According to r²SCAN+rVV10, Mg2Ga2Se5 (space group P-3m1) has a bulk modulus B of 40 GPa.

At the r²SCAN level, the (061) surface of ZrSn2 (space group Cmcm) shows a vacuum work function of 4.25 eV.

According to r²SCAN, La5NSe4 (space group C2/m) has a total magnetic moment per atom of 0.00 μB/atom.

According to r²SCAN+rVV10, a (1 2 1)-oriented TlPSeS2 surface (space group Immm) has a surface energy of 0.23 J/m².

At the HSE level, TaSn3Zr2LiO13 (space group P2_1) shows a total magnetic moment per atom of 0.00 μB/atom.

At the HSE level, ZnMg3O4 (space group Cmmm) shows a HSE06 Fermi surface complexity factor for electrons of 1, a smallest principal electron effective mass (HSE06) of 0.33 m_e, a m_e* (HSE06, heaviest direction) of 0.34 m_e, an assured electron complexity factor (HSE06) of 1, an assured electron density-of-states effective mass (HSE06) of 0.33 m_e and a smallest vertical energy difference, up to 5 eV, between the electron band and the next band near the conduction band edge in HSE06 of 3.55 eV.

At the r²SCAN level, SnPbCa2Si2O10 (space group P2_1/c) shows a formation energy from the elements of -2.57 eV per atom.

According to HSE, Mg3Zn11O14 (space group P3) has a theoretical lowest direct bandgap of 3.04 eV.

According to r²SCAN+rVV10, TiK2Sb2S6 (space group P-3) has a total magnetic moment per atom of 0.00 μB/atom.

According to r²SCAN, Sn4ZnPt5Pd4Sc5 (space group P3m1) has a crystallographic density D_x of 10.31 g/cm^3, an E_hull (compound itself excluded from the hull) of 80 meV per atom, a cohesive energy per atom of 5.08 eV per atom and an electronic density of states at the Fermi level N(E_F) of 0.42 per eV per atom.

At the r²SCAN+rVV10 level, IrBa2KO6 (space group P2_1/c) shows an elongation of the equilibrium crystal habit of 1.07, a degree of flatness of the equilibrium particle shape of 1.04, a Wulff area fraction of the main facet family of 36 %, a Wulff-averaged surface energy of 0.76 J/m², a formation energy of a 5 nm nanoparticle of -1.855 eV per atom and a Wadell sphericity of the Wulff polyhedron of 0.93.

According to r²SCAN, Ta2Zn2Mg2O9 (space group P-3c1) has a formation energy from the elements of -2.70 eV per atom.

According to r²SCAN+U, CuVO3 (space group R3c) has a mean atomic volume of 9.8 Å³/atom.

At the the study of a defect (r²SCAN, against HSE06's band edges, with one trapped carrier's self-interaction removed) level, interstitial Cu in YTa3O9 (space group P21/m) shows a defect formation energy for a midgap Fermi level, minimized over the allowed atomic chemical potentials of 0.00 eV and an interstitial incorporation energy of copper from its elemental phase, with the Fermi level at the centre of the band gap of 0.00 eV.

At the r²SCAN, against HSE06's band edges level, an interstitial Li atom (Li(i)) in Ti2Bi2O7 (space group Ima2) shows a defect donor level below the conduction band edge of 0.41 eV and an energy separation between the deepest defect level and the nearest band edge of 0.41 eV.

According to r²SCAN, TcGa3Ba4O12 (space group Im-3m) has a bulk modulus B of 148 GPa.